Relaxed structures from a DFT study of F on C's site at the C core of the Frank partial of vacancy type in SiC (P63mc)

They can include metastable forms and reference structures, such as a clean host or a free molecule. Learned potentials proposed many of the starting structures, and made any amorphous part.

The defect in the dipole's cell (C359FSi360, charge -1), relaxed in r2SCAN:
720
Lattice="15.9459 -19.0004 0.0069 16.0182 19.0004 0.1043 0 0 12.3107" pbc="T T T"
Si 21.261 -10.864 0.048
Si 19.471 -8.423 0.049
C 14.194 -6.489 0.042
C 10.69 -3.704 0.039
C 21.251 -8.978 0.053
C 19.479 -6.537 0.067
Si 15.977 -5.926 0.06
Si 21.234 -5.858 0.072
C 16.025 -4.056 0.09
C 21.25 -3.993 0.089
Si 17.787 -3.434 0.099
Si 12.527 -3.331 0.079
C 17.864 -1.562 0.136
C 12.639 -1.502 0.14
Si 16.12 -0.933 0.139
Si 21.354 -0.913 0.143
C 8.975 2.919 0.119
C 14.287 3.411 0.139
C 19.489 3.418 0.145
Si 10.721 3.758 0.135
Si 21.246 3.982 0.14
Si 16.025 4.055 0.136
C 10.688 5.62 0.104
Si 7.117 5.781 0.067
C 21.273 5.841 0.104
C 16.007 5.928 0.113
Si 12.454 6.38 0.107
Si 17.767 6.566 0.109
C 7.125 7.683 0.064
C 12.469 8.26 0.09
C 17.767 8.457 0.089
Si 10.661 8.692 0.081
Si 15.991 9.076 0.087
C 10.665 10.573 0.064
Si 10.902 -0.865 0.161
C 10.988 0.921 0.227
C 16.115 0.931 0.169
Si 19.533 1.549 0.208
Si 14.374 1.55 0.173
C 21.271 0.915 0.293
Si 9.148 1.057 0.27
Si 6.175 0.431 1.221
C 25.261 0.458 1.348
C 4.41 -0.349 1.43
C 16.783 -16.749 1.49
C 18.616 -14.185 1.539
C 13.235 -14.042 1.509
Si 15.034 -13.489 1.524
C 15.043 -11.569 1.548
C 9.732 -11.113 1.521
Si 13.287 -10.826 1.54
C 7.945 -8.415 1.51
Si 11.514 -8.155 1.537
C 11.518 -6.272 1.547
C 6.156 -5.728 1.493
Si 7.981 -5.334 1.511
C 8.005 -3.481 1.482
C 2.626 -2.909 1.463
Si 4.456 -2.311 1.451
Si 24.226 -1.103 1.538
Si 0.786 0.325 1.451
Si 27.189 0.528 1.486
Si 2.667 2.888 1.498
Si 20.398 -13.478 1.569
C 20.396 -11.556 1.584
Si 18.604 -10.981 1.569
C 18.595 -9.083 1.583
C 13.266 -8.934 1.554
C 23.925 -8.731 1.601
Si 16.827 -8.45 1.576
Si 22.117 -8.293 1.597
C 16.841 -6.562 1.596
C 22.117 -6.426 1.608
Si 18.606 -5.93 1.608
Si 13.335 -5.831 1.579
Si 23.866 -5.704 1.6
C 18.642 -4.059 1.632
C 13.389 -3.981 1.613
C 23.843 -3.884 1.596
Si 15.171 -3.415 1.63
Si 20.392 -3.4 1.635
Si 9.801 -3.039 1.593
Si 25.498 -2.973 1.592
C 29.112 -2.933 1.572
C 30.89 -0.307 1.554
C 6.297 2.417 1.551
C 27.368 2.516 1.569
Si 29.192 3.022 1.586
Si 8.02 3.348 1.635
Si 23.877 3.792 1.577
C 8.022 5.255 1.621
C 23.933 5.636 1.59
C 13.368 5.843 1.649
Si 25.755 5.993 1.606
Si 9.772 6.112 1.637
Si 15.121 6.535 1.648
Si 20.412 6.497 1.641
C 9.796 7.996 1.622
Si 7.981 8.391 1.606
C 15.123 8.422 1.63
C 20.415 8.377 1.625
Si 23.992 8.703 1.613
Si 13.329 8.944 1.625
Si 18.653 9.066 1.627
C 13.321 10.844 1.607
C 18.638 10.961 1.614
Si 11.513 11.304 1.601
Si 22.194 11.377 1.612
Si 16.857 11.629 1.607
C 11.498 13.219 1.59
C 16.839 13.55 1.591
Si 13.221 14.09 1.584
Si 18.635 14.165 1.589
Si 14.976 16.754 1.565
C 15.255 -1.55 1.669
C 20.485 -1.541 1.675
C 9.902 -1.192 1.747
Si 13.518 -0.915 1.679
Si 18.724 -0.936 1.679
C 13.543 0.928 1.712
C 18.689 0.927 1.735
Si 11.793 1.502 1.743
Si 16.95 1.561 1.707
C 11.671 3.323 1.676
C 16.891 3.437 1.677
C 22.091 3.353 1.684
Si 13.4 3.989 1.673
Si 18.636 4.051 1.679
C 18.637 5.925 1.652
C 8.721 -0.051 1.937
Si 22.165 1.509 1.871
C 7.239 -0.514 2.484
Si 24.479 1.27 2.834
Si 7.169 -2.509 2.89
C 14.043 -16.693 3.019
Si 15.877 -16.098 3.034
C 8.845 -6.006 3.048
Si 5.315 -4.962 3.02
C 5.343 -3.014 2.989
C 1.694 -0.323 2.993
C 28.061 -0.272 3.05
Si 3.531 0.309 2.972
C 3.573 2.254 3.037
C 15.914 -14.171 3.062
Si 17.713 -13.548 3.08
Si 12.385 -13.304 3.052
C 17.716 -11.627 3.103
C 12.386 -11.391 3.074
Si 15.942 -10.967 3.093
Si 21.26 -10.864 3.13
Si 10.64 -10.582 3.063
C 15.934 -9.071 3.109
C 21.251 -8.978 3.133
C 10.606 -8.696 3.072
Si 14.177 -8.366 3.098
Si 19.47 -8.423 3.128
Si 24.8 -8.03 3.141
Si 8.852 -7.887 3.056
C 14.194 -6.488 3.117
C 19.478 -6.536 3.145
C 24.801 -6.16 3.138
Si 15.978 -5.926 3.136
Si 21.234 -5.858 3.15
Si 10.663 -5.587 3.091
Si 26.524 -5.263 3.135
C 10.707 -3.723 3.125
Si 22.989 -3.312 3.134
C 26.494 -3.333 3.129
Si 28.162 -2.332 3.106
C 23.152 -1.417 3.108
Si 29.963 0.354 3.09
Si 5.38 2.977 3.075
C 24.698 3.087 3.095
Si 26.546 3.318 3.117
C 5.364 4.926 3.108
C 26.603 5.239 3.141
Si 7.11 5.774 3.15
Si 23.072 6.316 3.141
C 7.123 7.679 3.144
C 10.664 10.571 3.142
C 15.974 10.979 3.149
Si 14.176 11.554 3.143
Si 19.538 11.577 3.147
C 14.148 13.494 3.127
C 19.528 13.497 3.13
Si 15.93 14.187 3.126
C 15.903 16.115 3.109
Si 17.728 16.751 3.105
C 16.026 -4.056 3.164
C 21.25 -3.993 3.167
Si 17.788 -3.434 3.175
Si 12.542 -3.34 3.159
C 17.864 -1.562 3.21
C 12.677 -1.513 3.225
Si 16.12 -0.934 3.21
Si 21.353 -0.914 3.22
C 16.114 0.93 3.241
Si 14.373 1.549 3.243
C 8.979 2.878 3.182
C 14.288 3.41 3.213
C 19.489 3.418 3.222
Si 10.724 3.748 3.205
Si 21.246 3.982 3.218
Si 16.026 4.054 3.212
C 10.686 5.612 3.179
C 21.273 5.841 3.182
C 16.007 5.928 3.19
Si 12.454 6.377 3.184
Si 17.767 6.565 3.188
C 23.074 8.187 3.15
C 12.467 8.257 3.167
C 17.766 8.457 3.169
Si 10.659 8.689 3.159
Si 21.318 8.939 3.162
Si 15.99 9.076 3.166
C 21.3 10.825 3.155
Si 10.96 -0.875 3.254
C 11.023 0.915 3.308
Si 19.534 1.548 3.284
C 21.271 0.915 3.37
Si 9.198 1.023 3.387
Si 6.34 0.251 4.27
C 25.26 0.458 4.427
Si 7.975 -5.231 4.548
C 8 -3.318 4.486
C 2.632 -2.903 4.54
Si 4.465 -2.301 4.522
C 4.482 -0.35 4.461
Si 0.787 0.324 4.537
C 16.781 -16.75 4.573
C 18.615 -14.188 4.619
C 13.235 -14.042 4.588
Si 15.034 -13.49 4.604
Si 20.399 -13.488 4.649
C 15.043 -11.57 4.627
C 9.731 -11.111 4.599
Si 18.604 -10.984 4.649
Si 13.288 -10.826 4.618
C 13.269 -8.935 4.632
C 7.942 -8.414 4.588
Si 11.518 -8.157 4.616
C 11.526 -6.278 4.628
C 6.17 -5.686 4.564
Si 24.225 -1.103 4.616
C 30.891 -0.307 4.637
Si 27.189 0.528 4.565
C 6.339 2.32 4.575
C 27.368 2.516 4.648
Si 2.664 2.885 4.58
Si 14.976 16.755 4.646
C 20.395 -11.562 4.664
C 18.595 -9.084 4.661
C 23.926 -8.733 4.679
Si 16.827 -8.451 4.654
Si 22.118 -8.293 4.675
C 16.841 -6.562 4.674
C 22.117 -6.426 4.686
Si 18.606 -5.93 4.686
Si 13.34 -5.834 4.659
Si 23.866 -5.704 4.678
C 18.641 -4.058 4.71
C 13.399 -3.986 4.692
C 23.842 -3.884 4.674
Si 15.179 -3.416 4.709
Si 20.391 -3.4 4.713
Si 9.819 -3.015 4.666
Si 25.498 -2.972 4.671
C 29.112 -2.933 4.651
C 15.275 -1.553 4.747
Si 29.192 3.022 4.666
Si 8.033 3.317 4.7
C 11.675 3.323 4.749
Si 23.877 3.792 4.655
Si 13.404 3.989 4.748
C 8.026 5.234 4.692
C 23.933 5.636 4.668
C 13.369 5.843 4.726
C 18.638 5.925 4.729
Si 25.754 5.994 4.683
Si 9.773 6.104 4.712
Si 15.122 6.535 4.726
Si 20.412 6.499 4.719
C 9.796 7.991 4.699
Si 7.981 8.389 4.682
C 15.122 8.422 4.708
C 20.414 8.379 4.703
Si 23.991 8.705 4.692
Si 13.328 8.943 4.703
Si 18.654 9.072 4.704
C 13.32 10.844 4.685
C 18.642 10.97 4.689
Si 11.512 11.304 4.679
Si 22.204 11.403 4.686
Si 16.86 11.632 4.685
C 11.498 13.219 4.668
C 16.844 13.554 4.668
Si 13.221 14.09 4.662
Si 18.644 14.173 4.665
C 20.484 -1.541 4.752
C 9.962 -1.183 4.827
Si 13.546 -0.916 4.759
Si 18.723 -0.937 4.755
C 13.561 0.927 4.79
C 18.69 0.927 4.81
Si 11.816 1.505 4.823
Si 16.951 1.56 4.782
C 16.892 3.436 4.754
C 22.091 3.353 4.762
Si 18.637 4.051 4.756
Si 22.164 1.509 4.95
C 8.771 -0.071 5.034
C 7.304 -0.55 5.61
Si 24.478 1.27 5.912
Si 7.2 -2.489 5.996
Si 3.587 0.309 6.045
C 14.045 -16.693 6.099
Si 15.881 -16.099 6.116
C 15.915 -14.172 6.142
Si 12.384 -13.303 6.13
Si 10.638 -10.578 6.141
C 10.603 -8.689 6.148
Si 8.849 -7.865 6.119
C 8.84 -5.972 6.096
Si 5.325 -4.944 6.098
C 5.36 -3.001 6.064
C 1.731 -0.323 6.064
C 28.063 -0.271 6.129
C 3.594 2.244 6.11
Si 5.413 2.92 6.136
Si 17.715 -13.553 6.16
C 17.716 -11.63 6.181
C 12.385 -11.389 6.152
Si 15.943 -10.968 6.171
Si 21.262 -10.867 6.206
C 15.936 -9.071 6.187
C 21.252 -8.98 6.21
Si 14.178 -8.367 6.177
Si 19.471 -8.424 6.205
Si 24.8 -8.031 6.218
C 14.196 -6.489 6.198
C 19.478 -6.537 6.223
C 24.802 -6.16 6.216
Si 15.979 -5.926 6.216
Si 21.234 -5.858 6.227
Si 10.665 -5.581 6.162
Si 26.524 -5.262 6.213
C 16.026 -4.057 6.246
C 21.249 -3.992 6.245
C 10.72 -3.722 6.195
Si 12.552 -3.339 6.234
Si 22.988 -3.312 6.212
C 26.494 -3.333 6.207
Si 28.163 -2.331 6.185
C 23.151 -1.417 6.186
Si 29.969 0.354 6.171
C 24.698 3.087 6.173
Si 26.545 3.319 6.195
C 5.381 4.893 6.171
C 26.603 5.239 6.219
Si 7.114 5.765 6.218
Si 23.072 6.317 6.218
C 7.124 7.674 6.217
C 23.073 8.187 6.227
C 12.468 8.257 6.244
C 17.767 8.459 6.245
Si 10.66 8.688 6.235
Si 21.32 8.947 6.236
Si 15.991 9.078 6.243
C 10.665 10.571 6.219
C 21.305 10.836 6.226
C 15.976 10.981 6.226
Si 14.177 11.555 6.22
Si 19.542 11.585 6.224
C 14.151 13.496 6.204
C 19.536 13.505 6.207
Si 15.935 14.19 6.203
C 15.91 16.118 6.187
Si 17.741 16.752 6.185
Si 17.789 -3.434 6.255
C 17.868 -1.563 6.29
C 12.708 -1.515 6.3
Si 11.004 -0.869 6.33
Si 16.126 -0.935 6.292
Si 21.352 -0.914 6.298
C 16.124 0.929 6.319
Si 14.388 1.549 6.32
C 8.987 2.867 6.257
C 14.292 3.411 6.29
C 19.488 3.417 6.3
Si 10.73 3.747 6.28
Si 21.245 3.982 6.296
Si 16.028 4.055 6.289
C 10.688 5.611 6.255
C 21.273 5.84 6.259
C 16.009 5.929 6.268
Si 12.455 6.377 6.261
Si 17.768 6.567 6.264
C 11.049 0.922 6.385
C 21.269 0.915 6.448
Si 19.532 1.548 6.362
Si 9.222 1.01 6.478
Si 6.386 0.215 7.433
C 25.26 0.458 7.504
C 6.174 -5.686 7.641
Si 7.986 -5.244 7.618
C 8.028 -3.361 7.562
C 2.645 -2.9 7.619
Si 4.487 -2.299 7.603
C 4.521 -0.354 7.553
Si 0.822 0.323 7.618
Si 27.189 0.528 7.642
C 16.797 -16.752 7.652
C 18.624 -14.196 7.696
C 13.234 -14.041 7.665
Si 15.034 -13.489 7.681
Si 20.411 -13.504 7.719
C 15.042 -11.57 7.704
C 20.4 -11.571 7.736
C 9.731 -11.11 7.676
Si 18.608 -10.988 7.724
Si 13.287 -10.826 7.695
C 18.597 -9.087 7.738
C 13.267 -8.934 7.709
Si 16.828 -8.452 7.732
C 7.945 -8.407 7.657
Si 11.515 -8.154 7.693
C 11.521 -6.273 7.706
Si 13.337 -5.832 7.738
Si 9.835 -3.026 7.734
Si 25.497 -2.972 7.748
C 29.116 -2.931 7.728
Si 24.225 -1.102 7.693
C 30.908 -0.305 7.714
C 6.362 2.316 7.666
C 27.367 2.516 7.725
Si 2.687 2.874 7.662
Si 29.192 3.023 7.743
Si 23.876 3.792 7.732
C 23.932 5.636 7.745
C 11.499 13.22 7.745
C 16.849 13.556 7.745
Si 13.223 14.092 7.739
Si 18.65 14.178 7.743
Si 14.985 16.757 7.724
C 23.926 -8.733 7.755
Si 22.118 -8.293 7.752
C 16.842 -6.563 7.753
C 22.117 -6.426 7.763
Si 18.606 -5.931 7.764
Si 23.866 -5.704 7.755
C 18.641 -4.059 7.789
C 13.394 -3.984 7.777
C 23.842 -3.884 7.752
Si 15.176 -3.416 7.79
Si 20.391 -3.401 7.792
C 15.276 -1.554 7.831
C 20.485 -1.541 7.831
Si 13.547 -0.915 7.846
Si 18.723 -0.937 7.836
Si 8.039 3.333 7.77
C 11.684 3.331 7.825
C 16.89 3.437 7.833
C 22.09 3.353 7.839
Si 13.409 3.994 7.825
Si 18.636 4.051 7.834
C 8.029 5.245 7.762
C 13.373 5.846 7.803
C 18.638 5.925 7.806
Si 25.754 5.995 7.76
Si 9.776 6.109 7.787
Si 15.124 6.537 7.802
Si 20.412 6.499 7.795
C 9.797 7.994 7.775
Si 7.982 8.388 7.757
C 15.123 8.424 7.784
C 20.415 8.38 7.776
Si 23.992 8.709 7.765
Si 13.33 8.945 7.78
Si 18.655 9.073 7.779
C 13.321 10.845 7.761
C 18.644 10.972 7.765
Si 11.513 11.305 7.755
Si 22.205 11.406 7.762
Si 16.862 11.634 7.761
C 10.011 -1.198 7.876
C 13.581 0.927 7.864
C 18.689 0.927 7.891
Si 11.847 1.513 7.891
Si 16.95 1.56 7.864
Si 22.163 1.509 8.027
C 8.807 -0.133 8.09
C 7.431 -0.698 8.564
Si 7.207 -2.497 9.034
Si 24.478 1.27 8.989
C 5.37 -3.005 9.143
C 14.047 -16.692 9.173
Si 15.884 -16.098 9.189
C 15.917 -14.17 9.216
Si 17.717 -13.552 9.233
Si 12.384 -13.303 9.207
C 12.385 -11.391 9.229
Si 15.943 -10.967 9.248
Si 10.639 -10.581 9.218
C 10.605 -8.694 9.226
Si 8.852 -7.879 9.194
C 8.843 -5.995 9.17
Si 10.66 -5.579 9.246
Si 5.328 -4.949 9.175
C 1.763 -0.322 9.152
C 28.064 -0.271 9.203
Si 3.663 0.301 9.158
Si 29.971 0.355 9.243
C 3.62 2.241 9.199
Si 5.436 2.924 9.222
C 17.717 -11.629 9.256
Si 21.263 -10.867 9.279
C 15.935 -9.071 9.264
C 21.252 -8.98 9.286
Si 14.177 -8.366 9.255
Si 19.472 -8.424 9.282
Si 24.8 -8.031 9.295
C 14.194 -6.489 9.276
C 19.479 -6.537 9.301
C 24.802 -6.16 9.293
Si 15.977 -5.926 9.294
Si 21.234 -5.858 9.305
Si 26.524 -5.262 9.29
C 16.025 -4.057 9.326
C 21.25 -3.993 9.323
C 10.702 -3.714 9.287
Si 17.787 -3.434 9.334
Si 12.538 -3.334 9.319
Si 22.989 -3.312 9.289
C 26.494 -3.333 9.284
Si 28.164 -2.331 9.261
C 23.151 -1.416 9.264
C 8.997 2.917 9.32
C 24.697 3.087 9.25
Si 26.545 3.319 9.272
C 5.387 4.899 9.25
C 26.602 5.239 9.296
C 10.694 5.622 9.333
Si 7.119 5.771 9.294
C 21.274 5.841 9.336
C 16.007 5.928 9.346
Si 23.073 6.318 9.295
Si 12.458 6.381 9.338
Si 17.767 6.566 9.341
C 7.126 7.678 9.294
C 23.075 8.189 9.302
C 12.47 8.261 9.322
C 17.766 8.457 9.32
Si 10.661 8.691 9.312
Si 21.319 8.942 9.31
Si 15.991 9.078 9.32
C 10.665 10.573 9.296
C 21.303 10.828 9.299
C 15.976 10.981 9.302
Si 14.178 11.556 9.297
Si 19.542 11.582 9.301
C 14.152 13.497 9.281
C 19.538 13.503 9.285
Si 15.937 14.192 9.28
C 15.917 16.12 9.265
Si 17.755 16.755 9.265
C 17.866 -1.562 9.371
C 12.688 -1.51 9.387
Si 10.975 -0.855 9.407
Si 16.123 -0.934 9.375
Si 21.353 -0.913 9.376
C 11.079 0.933 9.432
C 16.118 0.93 9.404
Si 14.379 1.55 9.408
Si 19.532 1.548 9.441
C 14.287 3.411 9.373
C 19.488 3.418 9.378
Si 10.737 3.763 9.354
Si 21.245 3.982 9.373
Si 16.025 4.054 9.369
C 21.27 0.915 9.526
Si 9.268 1.085 9.485
C 7.993 -3.433 10.645
C 25.261 0.458 10.581
C 16.793 -16.749 10.723
C 13.235 -14.041 10.742
C 7.946 -8.413 10.736
C 6.16 -5.719 10.72
Si 7.981 -5.304 10.688
C 2.653 -2.903 10.701
Si 4.507 -2.305 10.689
C 4.579 -0.365 10.703
Si 0.805 0.324 10.681
Si 27.189 0.528 10.718
Si 2.682 2.883 10.731
C 18.622 -14.188 10.769
Si 15.035 -13.489 10.757
Si 20.406 -13.488 10.789
C 15.043 -11.569 10.781
C 20.399 -11.562 10.81
C 9.731 -11.112 10.753
Si 18.606 -10.984 10.8
Si 13.287 -10.826 10.772
C 18.596 -9.085 10.815
C 13.267 -8.935 10.787
C 23.925 -8.732 10.833
Si 16.827 -8.451 10.809
Si 22.118 -8.293 10.829
Si 11.514 -8.156 10.771
C 16.841 -6.563 10.83
C 22.117 -6.426 10.841
C 11.519 -6.275 10.785
Si 18.606 -5.93 10.842
Si 13.335 -5.832 10.816
Si 23.866 -5.704 10.832
C 23.843 -3.884 10.829
Si 9.778 -2.996 10.813
Si 25.498 -2.973 10.825
C 29.114 -2.931 10.805
Si 24.226 -1.103 10.771
C 30.899 -0.305 10.784
C 6.383 2.422 10.783
C 27.368 2.516 10.802
Si 29.192 3.023 10.819
Si 23.876 3.792 10.809
C 8.038 5.266 10.845
C 23.932 5.636 10.822
Si 25.754 5.993 10.838
Si 7.982 8.391 10.835
Si 23.993 8.704 10.843
C 13.321 10.845 10.839
C 18.64 10.963 10.838
Si 11.513 11.305 10.833
Si 22.198 11.384 10.838
Si 16.86 11.632 10.838
C 11.499 13.22 10.822
C 16.845 13.554 10.821
Si 13.222 14.091 10.816
Si 18.646 14.172 10.819
Si 14.981 16.757 10.797
C 18.642 -4.059 10.867
C 13.389 -3.983 10.855
Si 15.171 -3.415 10.868
Si 20.392 -3.4 10.869
C 15.264 -1.551 10.912
C 20.485 -1.541 10.909
C 9.856 -1.126 10.924
Si 13.53 -0.912 10.926
Si 18.724 -0.936 10.914
Si 16.95 1.561 10.944
C 11.667 3.328 10.913
Si 8.059 3.369 10.859
C 16.89 3.437 10.912
C 22.091 3.354 10.917
Si 13.399 3.99 10.908
Si 18.636 4.051 10.912
C 13.369 5.844 10.882
C 18.637 5.925 10.884
Si 9.781 6.118 10.867
Si 15.122 6.535 10.881
Si 20.412 6.498 10.872
C 9.799 8 10.854
C 15.123 8.423 10.862
C 20.415 8.377 10.853
Si 13.33 8.945 10.858
Si 18.653 9.067 10.855
C 8.709 0.191 11.004
C 13.553 0.93 10.955
C 18.689 0.927 10.969
Si 11.803 1.508 10.983
Si 6.607 0.462 11.059
Si 22.164 1.509 11.104
Si 24.479 1.27 12.066
C 14.044 -16.693 12.25
C 5.326 -3.103 12.239
Si 7.173 -2.947 12.22
C 1.709 -0.322 12.216
Si 3.562 0.303 12.2
Si 15.881 -16.097 12.263
C 15.916 -14.17 12.293
Si 17.716 -13.548 12.309
Si 12.384 -13.304 12.284
C 17.717 -11.627 12.334
C 12.386 -11.391 12.307
Si 15.943 -10.966 12.325
Si 10.639 -10.583 12.296
C 15.934 -9.071 12.342
C 10.605 -8.697 12.304
Si 14.177 -8.366 12.332
Si 8.851 -7.885 12.278
C 8.836 -6 12.264
Si 10.652 -5.578 12.317
Si 5.28 -5.029 12.258
Si 28.162 -2.332 12.338
F 7.436 -1.391 12.307
C 23.152 -1.417 12.341
C 28.062 -0.271 12.28
Si 29.966 0.355 12.318
C 3.596 2.256 12.267
Si 5.4 3.004 12.304
C 24.698 3.087 12.328
Si 26.546 3.318 12.35
C 5.371 4.939 12.333
C 15.908 16.116 12.34
Si 17.738 16.752 12.334
Si 24.8 -8.03 12.373
C 24.801 -6.16 12.371
Si 26.524 -5.262 12.368
Si 22.989 -3.312 12.367
C 26.494 -3.333 12.362
C 26.603 5.239 12.374
Si 23.073 6.316 12.373
C 23.075 8.187 12.382
Si 21.318 8.935 12.39
C 21.298 10.819 12.381
C 15.975 10.98 12.38
Si 14.177 11.554 12.375
Si 19.527 11.559 12.379
C 14.15 13.495 12.359
C 19.504 13.467 12.365
Si 15.933 14.188 12.357
